According to PBEsol at r2SCAN's lattice, a substitutional F impurity at the O site adjacent to an O monovacancy (F$_{O}$–V$_{O}$) in zircon-type HfO$_{4}$Si (charge +3, C1 symmetry, atom: the defect's F, with 2 Hf and 2 O as neighbours) has an Einstein wavenumber ν̃_E in the stiffest direction with the remaining atoms held fixed of 438 cm⁻¹.